DFT results

When neutral antisite Sb on the In sublattice (site 2 of 4) in In2PSb (P1) (32-site supercell, all Δμ = 0 relative to the elemental phases) is calculated with PET-MAD-S 1.6 (machine-learned potential), the formation energy E_f is 1.7 eV.

When a neutral missing La atom (next to 2 P, 3 S and 1 Si) in La6SiP2S3 (C2/m) (36-site supercell, all Δμ = 0 relative to the elemental phases) is calculated with HSE06 (remark: doubtful: it includes the strain energy of another functional's geometry), the formation energy E_f is 4.3 eV.

When a neutral O vacancy (next to 1 Ta and 1 Ti) in MgTiTa2O8 (C2) (24-atom cell, from the pure elements) is calculated with r2SCAN, the formation energy E_f is 5.4 eV.

We ran r2SCAN on a neutral missing Co atom (next to 6 Co and 6 Ru) in intermetallic Ru3Co5 (Cmm2) (Ru-rich case, periodic cell with 32 atoms) and found that its formation energy E_f is 2.1 eV.

We ran PBEsol on neutral interstitial Cu in rhodium tantalum oxide RhTaO4 (P2/c) (48-site supercell, all Δμ = 0 relative to the elemental phases) and found that its formation energy E_f is 3.3 eV.

When a neutral Mo interstitial in K2MoO2S2 (C2/c) (28-atom cell, from the pure elements) is calculated with PBEsol, the formation energy E_f is 3.4 eV.

When a neutral Al-on-Ti antisite in Ti2AlC (R-3m) (28-atom cell, from the pure elements) is calculated with r2SCAN+rVV10, the formation energy E_f is 1.7 eV.

We ran LDA on neutral interstitial Te in Hf2TaSe3Te3 (P3m1) (36-site supercell, all Δμ = 0 relative to the elemental phases) (remark: doubtful: it includes the strain energy of another functional's geometry) and found that its formation energy E_f is 1.3 eV.

When a neutral missing Mg atom (site 1 of 2) in magnesium zirconium tin oxide Mg2ZrSnO6 (R3) (40-site supercell, all Δμ = 0 relative to the elemental phases) is calculated with PBEsol, the formation energy E_f is 9.0 eV.

When neutral antisite Mn on the Ir sublattice in intermetallic HfMnIr2 (Fm-3m) (32-site supercell, all Δμ = 0 relative to the elemental phases) is calculated with MACE-MPA-0 (machine-learned potential), the formation energy E_f is 1.2 eV.

We ran SevenNet-0+D3(BJ) (machine-learned potential) on neutral antisite As on the In sublattice (site 6 of 7) in In7GaP3As5 (P1) (32-site supercell, all Δμ = 0 relative to the elemental phases) and found that its formation energy E_f is 1.0 eV.

When a neutral Ba vacancy in Ba2TiTaO6 (Fm-3m) (40-atom cell, from the pure elements) is calculated with HSE06 (remark: doubtful: it includes the strain energy of another functional's geometry), the formation energy E_f is 2.7 eV.

When a neutral N interstitial in Cu6Zn5Ge (P2/m) (24-atom cell, from the pure elements) is calculated with PBEsol, the formation energy E_f is 2.1 eV.

When a neutral missing Sb atom (next to 5 Ga and 2 Sb) in InGa3AsSb3 (Cm) (32-site supercell, all Δμ = 0 relative to the elemental phases) is calculated with r2SCAN, the formation energy E_f is 0.3 eV.

We ran r2SCAN+SOC on neutral interstitial H in intermetallic Sc2IrPt (Cmmm) (32-site supercell, all Δμ = 0 relative to the elemental phases) (remark: doubtful: it includes the strain energy of another functional's geometry) and found that its formation energy E_f is 0.0 eV.

We ran r2SCAN-L on a neutral missing Ru atom in ruthenium tungsten oxide RuWO5 (Amm2) (28-site supercell, all Δμ = 0 relative to the elemental phases) (remark: doubtful: it includes the strain energy of another functional's geometry) and found that its formation energy E_f is 3.9 eV.

When a neutral missing Sr atom in intermetallic Sr2PtZn3Ga4 (P-4m2) (30-site supercell, all Δμ = 0 relative to the elemental phases) is calculated with BEEF-vdW (remark: doubtful: it includes the strain energy of another functional's geometry), the formation energy E_f is 2.8 eV.

When neutral antisite Si on the Ga sublattice in vanadium gallium silicide V5Ga2Si (Fmmm) (32-site supercell, all Δμ = 0 relative to the elemental phases) is calculated with PBEsol, the formation energy E_f is -1.2 eV.

We ran PBEsol on a neutral missing Zn atom (site 1 of 3) in intermetallic Ca2Zn4InGa3 (P-4m2) (30-site supercell, all Δμ = 0 relative to the elemental phases) and found that its formation energy E_f is 1.3 eV.

When a neutral missing Po atom in NaLiPo (P4/nmm) (24-site supercell, all Δμ = 0 relative to the elemental phases) is calculated with PBEsol, the formation energy E_f is 3.2 eV.

When a neutral Ge vacancy (site 6 of 8) in Sn7SiGe8 (P1) (32-atom cell, from the pure elements) is calculated with PET-OMAD-S (machine-learned potential), the formation energy E_f is 1.9 eV.

When a neutral missing Ga atom (site 3 of 3) in Ga6PAs5 (P31m) (36-site supercell, all Δμ = 0 relative to the elemental phases) is calculated with r2SCAN+D3(BJ) (remark: doubtful), the formation energy E_f is 3.6 eV.

When a neutral Nb vacancy (site 2 of 2) in HfNb2TiO8 (Pmm2) (24-atom cell, from the pure elements) is calculated with PET-MAD-S 1.6 (machine-learned potential), the formation energy E_f is 4.8 eV.

When neutral interstitial Y in intermetallic YRhPt2 (P4/mmm) (32-site supercell, all Δμ = 0 relative to the elemental phases) is calculated with MACE-MPA-0 (machine-learned potential) (remark: doubtful: the cell, or its vacuum, may be too small for this result), the formation energy E_f is 1.6 eV.